DFT results

- BaNi2V2O8 (R-3): PBEsol+U static dielectric constant 11.7